{"compound": "Zn2GeSe4", "space_group": "I-42m", "system": "temperature: 900, bands: hse06, carriers: electrons, doping: 19", "method": "strained cells' levels (r2SCAN, without spin-orbit coupling)", "electron deformation potential [eV]": 2.6}
{"compound": "Hf2IrCuSn2", "space_group": "I-42d", "system": "temperature: 600, bands: hse06, carriers: electrons, doping: 19", "method": "strained cells' levels (r2SCAN, without spin-orbit coupling)", "electron deformation potential [eV]": 1.3}
{"compound": "Se5S", "space_group": "C2/c", "system": "temperature: 600, bands: hse06, carriers: electrons, doping: 19", "method": "strained cells' levels (r2SCAN, without spin-orbit coupling)", "electron deformation potential [eV]": 1.3}
{"compound": "PtI2", "space_group": "R-3", "method": "strained cells' levels (r2SCAN, without spin-orbit coupling)", "electron deformation potential [eV]": 0.5}
{"compound": "Cu2HgSiTe4", "space_group": "I-4", "system": "temperature: 600, bands: hse06, carriers: electrons, doping: 19", "method": "strained cells' levels (r2SCAN, without spin-orbit coupling)", "electron deformation potential [eV]": 6.0}
{"compound": "spinel silver molybdate", "system": "temperature: 900, bands: hse06, carriers: electrons, doping: 19", "method": "strained cells' levels (r2SCAN, without spin-orbit coupling)", "electron deformation potential [eV]": 4.6}
{"compound": "Sc4C3", "space_group": "I-43d", "method": "strained cells' levels (r2SCAN, without spin-orbit coupling)", "electron deformation potential [eV]": 3.6}
{"compound": "β-magnesium arsenide", "system": "temperature: 900, bands: hse06, carriers: electrons, doping: 19", "method": "strained cells' levels (r2SCAN, without spin-orbit coupling)", "electron deformation potential [eV]": 2.3}
{"compound": "α-zirconium nitride iodide", "space_group": "Pmmn", "system": "temperature: 900, bands: hse06, carriers: electrons, doping: 18", "method": "strained cells' levels (r2SCAN, without spin-orbit coupling)", "electron deformation potential [eV]": 3.2}
{"compound": "Cu3TaTe4", "space_group": "P-43m", "system": "temperature: 900, bands: hse06, carriers: electrons, doping: 19", "method": "strained cells' levels (r2SCAN, without spin-orbit coupling)", "electron deformation potential [eV]": 2.0}
{"compound": "BaPd2O3", "space_group": "I4_1/amd", "system": "temperature: 900, bands: hse06, carriers: electrons, doping: 19", "method": "strained cells' levels (r2SCAN, without spin-orbit coupling)", "electron deformation potential [eV]": 3.3}
{"compound": "zinc monoarsenide", "space_group": "Pbca", "system": "temperature: 300, bands: hse06, carriers: electrons, doping: 19", "method": "strained cells' levels (r2SCAN, without spin-orbit coupling)", "electron deformation potential [eV]": 2.6}
{"compound": "IrGaSi", "space_group": "Aea2", "system": "temperature: 900, bands: hse06, carriers: electrons, doping: 19", "method": "strained cells' levels (r2SCAN, without spin-orbit coupling)", "electron deformation potential [eV]": 4.0}
{"compound": "LiGa6Si", "space_group": "R-3m", "system": "temperature: 900, bands: hse06, carriers: electrons, doping: 19", "method": "strained cells' levels (r2SCAN, without spin-orbit coupling)", "electron deformation potential [eV]": 2.1}
{"compound": "ordered Sn0.4Ge0.6Te", "space_group": "R3m", "system": "temperature: 600, bands: hse06, carriers: electrons, doping: 19", "method": "strained cells' levels (r2SCAN, without spin-orbit coupling)", "electron deformation potential [eV]": 2.8}
{"compound": "K2Na2InAl3Bi4Sb12", "space_group": "Pm", "system": "temperature: 600, bands: hse06, carriers: electrons, doping: 19", "method": "strained cells' levels (r2SCAN, without spin-orbit coupling)", "electron deformation potential [eV]": 2.9}
{"compound": "stannite Cu2CdSiTe4", "space_group": "I-42m", "method": "strained cells' levels (r2SCAN, without spin-orbit coupling)", "electron deformation potential [eV]": 4.5}
{"compound": "SnAs2", "space_group": "Pbam", "system": "temperature: 300, bands: hse06, carriers: electrons, doping: 19", "method": "strained cells' levels (r2SCAN, without spin-orbit coupling)", "electron deformation potential [eV]": 2.6}
{"compound": "Se8S", "space_group": "C2", "method": "strained cells' levels (r2SCAN, without spin-orbit coupling)", "electron deformation potential [eV]": 4.0}
{"compound": "Tl3InTeSe3", "space_group": "Cm", "system": "temperature: 600, bands: hse06, carriers: electrons, doping: 19", "method": "strained cells' levels (r2SCAN, without spin-orbit coupling)", "electron deformation potential [eV]": 1.1}
{"compound": "Sb2TeSe2", "space_group": "R3m", "system": "temperature: 600, bands: hse06, carriers: electrons, doping: 19", "method": "strained cells' levels (r2SCAN, without spin-orbit coupling)", "electron deformation potential [eV]": 4.3}
{"compound": "NaCu3O2", "space_group": "Ibam", "system": "temperature: 900, bands: hse06, carriers: electrons, doping: 19", "method": "strained cells' levels (r2SCAN, without spin-orbit coupling)", "electron deformation potential [eV]": 3.4}
{"compound": "CuAuSiTe3", "space_group": "Cc", "system": "temperature: 600, bands: hse06, carriers: electrons, doping: 19", "method": "strained cells' levels (r2SCAN, without spin-orbit coupling)", "electron deformation potential [eV]": 6.3}
{"compound": "Pb7Bi4Te13", "space_group": "P-1", "system": "temperature: 600, bands: hse06, carriers: electrons, doping: 19", "method": "strained cells' levels (r2SCAN, without spin-orbit coupling)", "electron deformation potential [eV]": 2.6}
{"compound": "CuMgInTe3", "space_group": "Cm", "method": "strained cells' levels (r2SCAN, without spin-orbit coupling)", "electron deformation potential [eV]": 4.4}
{"compound": "ScSiTe3", "space_group": "R-3", "system": "temperature: 900, bands: hse06, carriers: electrons, doping: 19", "method": "strained cells' levels (r2SCAN, without spin-orbit coupling)", "electron deformation potential [eV]": 1.0}
{"compound": "ZnGa2SiSb4", "space_group": "I-42m", "system": "temperature: 600, bands: hse06, carriers: electrons, doping: 19", "method": "strained cells' levels (r2SCAN, without spin-orbit coupling)", "electron deformation potential [eV]": 4.1}
{"compound": "Na6LaBi3", "space_group": "R-3m", "system": "temperature: 900, bands: hse06, carriers: electrons, doping: 19", "method": "strained cells' levels (r2SCAN, without spin-orbit coupling)", "electron deformation potential [eV]": 1.2}
{"compound": "LiNbO3-type zinc metastannate", "space_group": "R3c", "system": "temperature: 300, bands: hse06, carriers: electrons, doping: 19", "method": "strained cells' levels (r2SCAN, without spin-orbit coupling)", "electron deformation potential [eV]": 7.9}
{"compound": "SnGeTe2", "space_group": "R3m", "system": "temperature: 600, bands: hse06, carriers: electrons, doping: 19", "method": "strained cells' levels (r2SCAN, without spin-orbit coupling)", "electron deformation potential [eV]": 2.5}
{"compound": "MgCdSb4", "space_group": "F222", "system": "temperature: 600, bands: hse06, carriers: electrons, doping: 19", "method": "strained cells' levels (r2SCAN, without spin-orbit coupling)", "electron deformation potential [eV]": 3.2}
{"compound": "As2Te2Se", "space_group": "P2_1/c", "system": "temperature: 600, bands: hse06, carriers: electrons, doping: 19", "method": "strained cells' levels (r2SCAN, without spin-orbit coupling)", "electron deformation potential [eV]": 1.3}